DFT results

Sc$_{3}$GeSe$_{2}$ (Immm, #71) was studied in r2SCAN, where its superconducting temperature at other mu star (0.10) equals 0.00 K and its superconducting temperature at other mu star (0.16) equals 0.00 K.
Holes in HfTi$_{2}$Pd$_{4}$Sb$_{4}$ (I$\bar{4}$2m, #121) was studied in r2SCAN + SOC (remark: The undoped crystal's own electrons and holes change the coefficient by 10 μV/K or more up to 10¹⁸ per cm³ at 600 K and up to 10¹⁹ at 900 K, and the second set's often at heavier doping and lower temperature too. Those values hang on the gap, and on giving electrons and holes the same relaxation time), where its Seebeck coefficient at 600 K (doping 1e+18 per cm³) equals 643 μV/K, its Seebeck coefficient at 600 K (doping 1e+19 per cm³) equals 527 μV/K, its Seebeck coefficient at 600 K (doping 1e+20 per cm³) equals 333 μV/K and its Seebeck coefficient at 600 K (doping 1e+21 per cm³) equals 154 μV/K.
CuBS$_{2}$ (P2$_{1}$, #4) (at 300 K) was studied in r2SCAN, where its lattice thermal conductivity (a) equals 2.2 W/(m K), its lattice thermal conductivity (b) equals 2.0 W/(m K) and its lattice thermal conductivity (c) equals 2.1 W/(m K).
Within r2SCAN + SOC, indium sulfide (I4$_{1}$/amd, #141) is found to have a undoped Seebeck coefficient (900 K) of -667 μV/K.